Calculated properties

r2SCAN with HSE06 band edges gives a Vac_{Nb} center in LaNb₇O₁₂ (P2₁/c, no. 14) (Wyck. 4e, frac. coords 0.16 0.13 0.62, defect's lowest-energy growth limit) a formation energy with Fermi level in mid gap of 2.53 eV.
DFT-r2SCAN predicts that the (100) surface of Mo5As4 (I4/m) (ending in As over Mo) has a tensile surface stress averaged over directions of 0.2 N/m.
DFT-r2SCAN gives triuranium silicide(101) (I4/mcm, no. 140) (U-terminated, with USi beneath) a tensile surface stress averaged over directions of 0.2 N/m.
r2SCAN+rVV10 with HSE06 band edges predicts that a Cu_{Tl} center in TlCuThSe₃ (Cmcm, no. 63) has a zero phonon line (hole capture at charge -2) of 2.00 eV, a relaxation energy (hole capture at charge -2) of 0.92 eV, an emission peak if radiative (hole capture at charge -2) of 1.08 eV and an emission width at 300 K (hole capture at charge -2) of 0.52 eV.
r2SCAN with HSE06 band edges gives a S_{Zn} center in Y₂ZnS₄ (Pnma, no. 62) a zero phonon line (electron capture at charge -1) of 1.95 eV, a relaxation energy (electron capture at charge -1) of 0.72 eV, a mean phonon energy (electron capture at charge -1) of 25 meV, a lower bound on the Huang Rhys factor (electron capture at charge -1) of 29.5, a classical barrier to nonradiative capture (electron capture at charge -1) of 0.52 eV and an emission peak if radiative (electron capture at charge -1) of 1.23 eV.
DFT-HSE06 predicts that an Y_{Cd} center in CdIn₂GeAs₄ (I4̄2m, no. 121) has a transition level above valence band (+1/0) of 0.47 eV and a transition level below conduction band (+1/0) of 0.00 eV.
DFT-HSE06 gives N migration by the vacancy mechanism in GaP (F-43m) (zinc-blende, on P's site, paired with a vacancy of P, charge +1) (remark: At the lowest form or the saddle a carrier is only weakly bound, and spreads over much of the supercell) a migration barrier (in all three dimensions) of 2.93 eV and a top of the highest hop in which the guest moves of 2.93 eV.
r2SCAN with HSE06 band edges predicts that a Li_{Cd} center in Ag₃BiCd₂O₆ (C2/m, no. 12) (chemical potential limit: equilibrium with host decomposition phases) (remark: further charges may be stable) has a formation energy with Fermi level at valence band top (charge -1) of 1.61 eV.
r2SCAN with HSE06 band edges gives interstitial H in Be4Te3Se (P-4m2) (in the growth that favours it most) a formation energy with Fermi level in mid gap of 1.90 eV.
r2SCAN+rVV10 with HSE06 band edges gives a Liᵢ center in divanadium pentoxide (C2/m, no. 12) (remark: further charges may be stable) an emission width at 300 K (hole capture at charge 0) of 0.42 eV.
r2SCAN+rVV10 gives Ag₂Ga₂Te₃S (C2, no. 5) a formation energy of -0.36 eV per atom.
DFT-r2SCAN gives tetraboron carbide(001) (Cm, no. 8) (terminated by 2 B, with 2 B, 2 B and B beneath and, on the other side, terminated by 2 B, with BC beneath) a mean surface energy of 3.87 J/m² and a mean tensile surface stress averaged over directions of 1.2 N/m.
DFT-r2SCAN predicts that In and Pd on each other's sites in PdIn (Pm-3m) (charge: 0) has an energy to exchange two nearby atoms of 1.36 eV.
DFT-r2SCAN gives a Vac_{Ru} (q = 0) center in TaNiRuIr (Pmmm, no. 47) (ruthenium-rich environment) a unrelaxed formation energy of 2.17 eV and a change of net moment of 0.0 μB.
DFT-HSE06 gives a Hᵢ center in barium tetrafluoroborate (C2/m, no. 12) a transition level above valence band (+1/-1) of 6.28 eV and a transition level below conduction band (+1/-1) of 4.34 eV.
r2SCAN with HSE06 band edges gives an Oᵢ center in geikielite (magnesium titanium trioxide) (remark: further charges may be stable) a zero phonon line (hole capture at charge -2) of 3.29 eV, a relaxation energy (hole capture at charge -2) of 1.28 eV, a mean phonon energy (hole capture at charge -2) of 58 meV, a lower bound on the Huang Rhys factor (hole capture at charge -2) of 22.3, a classical barrier to nonradiative capture (hole capture at charge -2) of 0.78 eV and an emission peak if radiative (hole capture at charge -2) of 2.00 eV.